Calculated properties

- A15 V3Pd (space group Pm-3n), Au substituting for Pd, 1 in 8: AM05 (remark: doubtful: it includes the strain energy of another functional's geometry) substitution energy E<sub>sub</sub> 0.30 eV